At the RPBE level, interstitial B at the coincidence interface of Si-terminated NiSi2(111) with Ti-terminated TiN(111) (1 solute per 0.88 nm², 7:12 surface unit cell match, twist angle 10.9°, TiN strain -2.8% and -2.8%) (remark: not checked against measurements; an idealized interface, with no sites tried inside the TiN) shows a segregation energy of the most favorable segregation site, with respect to an interstitial site in bulk NiSi2 (negative for binding) of -2.90 eV. At the PBEsol level, interstitial H at the metastable form of the coincidence interface of Si-terminated NiSi2(111) with O-terminated α-quartz SiO2(0001) (1 solute per 0.88 nm², 7:4 surface unit cell match, twist angle 19.1°, SiO2 strain 2.4% and 2.4%) (remark: not checked against measurements; an idealized interface, with no sites tried inside the SiO2; the partner has distorted; the clean interface may be only metastable) shows a segregation energy of the most favorable segregation site, with respect to an interstitial site in bulk NiSi2 (negative for binding) of -1.57 eV. According to RPBE, interstitial B at the Σ3 (111)[1-10] symmetric tilt grain boundary in fluorite NiSi2 (A = 0.88 nm² per solute) (remark: not checked against measurements) has a segregation energy of the most favorable segregation site, with respect to an interstitial site in bulk NiSi2 (negative for binding) of -2.91 eV. At the RPBE level, interstitial C at the coincidence interface of Si-terminated NiSi2(111) with Ta-terminated WC-type TaN(0001) (one solute atom per 0.88 nm², matched at 7:12 surface cells, rotated by 10.9°, TaN strained by -1% and -1%) (remark: not checked against measurements; an idealized interface, with no sites tried inside the TaN) shows a segregation energy of the most favorable segregation site, with respect to an interstitial site in bulk NiSi2 (negative for binding) of -2.54 eV.